Q: What does r2SCAN + spin-orbit coupling give for positive charge carriers (holes) in ordered AgGa0.5Al0.5S2 (I-4, tetragonal)?
A: The highest power factor over relaxation time (300 K) is 29 ×10¹⁰ W/(m K² s), the highest power factor over relaxation time (600 K) is 41 ×10¹⁰ W/(m K² s) and the highest power factor over relaxation time (900 K) is 42 ×10¹⁰ W/(m K² s).

Q: What does r2SCAN + spin-orbit coupling give for electrons in the conduction band of yttrium dioxymonocyanamide (Y2O2(CN2)) (P63/mmc, hexagonal)?
A: The highest power factor over relaxation time (with a coefficient of at least 100 microvolt per K, 300 K) is 4.1 ×10¹⁰ W/(m K² s) and the highest power factor over relaxation time (with a coefficient of at least 100 microvolt per K, 600 K) is 19 ×10¹⁰ W/(m K² s).

Task: estimate the r2SCAN + spin-orbit coupling result for electrons in the conduction band of ordered Hg0.25Cd0.75Te (P-43m, cubic) (remark: The undoped crystal's own electrons and holes change the coefficient by 10 μV/K or more up to 10¹⁸ per cm³ at 900 K, and the second set's often at heavier doping and lower temperature too. Those values hang on the gap, and on giving electrons and holes the same relaxation time. r2SCAN usually makes a gap too narrow. HSE06 gives these bands a gap of 0.82 eV).
Answer: highest power factor over relaxation time (with a coefficient of at least 100 microvolt per K, 300 K) 0.87 ×10¹⁰ W/(m K² s), highest power factor over relaxation time (with a coefficient of at least 100 microvolt per K, 600 K) 2.5 ×10¹⁰ W/(m K² s) and highest power factor over relaxation time (with a coefficient of at least 100 microvolt per K, 900 K) 5.8 ×10¹⁰ W/(m K² s)

Task: estimate the r2SCAN + spin-orbit coupling result for electrons in the conduction band of strontium bismuth oxide Sr4Bi2O (I4mm, tetragonal) (remark: The undoped crystal's own electrons and holes change the coefficient by 10 μV/K or more up to 10¹⁸ per cm³ at 900 K, and the second set's often at heavier doping and lower temperature too. Those values hang on the gap, and on giving electrons and holes the same relaxation time. r2SCAN usually makes a gap too narrow. HSE06 gives these bands a gap of 0.88 eV).
Answer: highest power factor over relaxation time (with a coefficient of at least 100 microvolt per K, 300 K) 2.5 ×10¹⁰ W/(m K² s), highest power factor over relaxation time (with a coefficient of at least 100 microvolt per K, 600 K) 8.2 ×10¹⁰ W/(m K² s) and highest power factor over relaxation time (with a coefficient of at least 100 microvolt per K, 900 K) 24 ×10¹⁰ W/(m K² s)

Q: What does r2SCAN + spin-orbit coupling give for positive charge carriers (holes) in yttrium aluminum nitride YAl2N3 (Cmc21, orthorhombic)?
A: The highest power factor over relaxation time (300 K) is 8.3 ×10¹⁰ W/(m K² s), the highest power factor over relaxation time (600 K) is 22 ×10¹⁰ W/(m K² s) and the highest power factor over relaxation time (900 K) is 34 ×10¹⁰ W/(m K² s).

Q: What does HSE06 + spin-orbit coupling give for electrons in the conduction band of zinc nitride fluoride (Zn2NF) (Pna21, orthorhombic)?
A: The highest power factor over relaxation time (300 K) is 2.6 ×10¹⁰ W/(m K² s), the highest power factor over relaxation time (600 K) is 7.2 ×10¹⁰ W/(m K² s) and the highest power factor over relaxation time (900 K) is 13 ×10¹⁰ W/(m K² s).

Task: estimate the HSE06 + spin-orbit coupling result for electrons in the conduction band of CdCu2GeTeS3 (Cm, monoclinic).
Answer: highest power factor over relaxation time (with a coefficient of at least 100 microvolt per K, 300 K) 1.5 ×10¹⁰ W/(m K² s), highest power factor over relaxation time (with a coefficient of at least 100 microvolt per K, 600 K) 6.1 ×10¹⁰ W/(m K² s) and highest power factor over relaxation time (with a coefficient of at least 100 microvolt per K, 900 K) 17 ×10¹⁰ W/(m K² s)

Q: What does r2SCAN + spin-orbit coupling give for electrons in AlVO4 (I-4)?
A: The highest power factor over relaxation time (300 K) is 20 ×10¹⁰ W/(m K² s), the highest power factor over relaxation time (600 K) is 23 ×10¹⁰ W/(m K² s) and the highest power factor over relaxation time (900 K) is 21 ×10¹⁰ W/(m K² s).